{"compound": "monoclinic HfO2", "space_group": "P21/c", "system": "Ba on Hf's site next to Ti on Hf's site, charge -3, spin 1/2, about C1 symmetry, nucleus: O with 1 Ti at 1.83 Å, 1 Hf at 2.03 Å and 1 Ba at 2.40 Å, 1.83 Å from the atom with the most spin", "method": "r2SCAN on HSE06 geometries", "remark": "in a test radical the isotropic part was over 25% off the all-electron value", "isotropic ¹⁷O hyperfine coupling a [MHz]": 7.16, "axial ¹⁷O hyperfine coupling b (A∥ = a + 2b) [MHz]": -1.07}